DFT results

Task: estimate the transition-state theory on r2SCAN+rVV10 result for the reaction Ru(tmm)(CO)3 → C7H5O3Ru* + H* (by C-H scission; Ru(tmm)(CO)3 = tricarbonyl(trimethylenemethane)ruthenium) at a full inhibitor layer of 1,3-dimethylimidazol-2-ylidene (bound by IMe → C5H7N2* + ½ H2; 3.8 per nm²) on clean Ru(0001) surface (1.57 nm² supercell, gas pressure 10 Pa) (remark: not checked against measurements; from a constrained structure, not a true saddle; the final products' energy is unknown; with estimated vibrations).
Answer: log10(net TOF / s⁻¹) at 150 °C, without competing reactions -43.1, log10(net TOF / s⁻¹) at 250 °C, without competing reactions -35.1 and log10(net TOF / s⁻¹) at 350 °C, without competing reactions -29.6

Q: What does transition-state theory on ωB97M-V//r2SCAN+rVV10 give for the reaction OH* + PhPO3H2 → C6H6O3P* + H2O (PhPO3H2 = phenylphosphonic acid) on methylated amorphous SiO2 (a model of SiOCH), with 2.8 Si-CH3 and 1.4 OH per nm² (1.45 nm² cell, gas at 10 Pa) (remark: r2SCAN+rVV10 missed its lab check on sticking probabilities; one patch of a glass that a learned potential made; the slab may have a lower form)?
A: The log10(net TOF / s⁻¹) at 150 °C, without competing reactions is -10.3, the log10(net TOF / s⁻¹) at 250 °C, without competing reactions is -7.5, the log10(net TOF / s⁻¹) at 350 °C, without competing reactions is -6.6 and the log10(net TOF / s⁻¹) at 450 °C, without competing reactions is -6.0.

Task: estimate the transition-state theory on optB88-vdW//r2SCAN+rVV10 result for the reaction ZnEt2 → ZnEt* + Et* (ZnEt2 = diethylzinc) at a full inhibitor layer of (dimethylamino)trimethylsilane (bound by SiMe3(NMe2) → SiC5H14N* + ½ H2; 2.0 per nm²), less one molecule per cell, on clean Mo(110) surface (1.54 nm² supercell, gas pressure 10 Pa) (remark: not checked against measurements; from a constrained structure, not a true saddle; with estimated vibrations).
Answer: log10(net TOF / s⁻¹) at 150 °C, without competing reactions 4.4, log10(net TOF / s⁻¹) at 250 °C, without competing reactions 4.3 and log10(net TOF / s⁻¹) at 350 °C, without competing reactions 4.3

Q: What does transition-state theory on optB88-vdW//r2SCAN+rVV10 give for the reaction O-H* + HfCp2Me2 → O-Hf(C5H5)2Me* + CH4 (HfCp2Me2 = bis(cyclopentadienyl)dimethylhafnium) at a full inhibitor layer of trimethoxy(propyl)silane (bound by Si(nPr)(OMe)3 + H* → SiC5H13O2* + CH4O; 2.5 per nm²), less one molecule per cell, on amorphous HfO<sub>2</sub> surface bearing 6.7 OH groups per nm² (1.19 nm² supercell, gas pressure 10 Pa) (remark: not checked against measurements; one patch of a glass that a learned potential made; with estimated vibrations)?
A: The log10(net TOF / s⁻¹) at 150 °C, without competing reactions is -4.6, the log10(net TOF / s⁻¹) at 250 °C, without competing reactions is -3.8 and the log10(net TOF / s⁻¹) at 350 °C, without competing reactions is -3.6.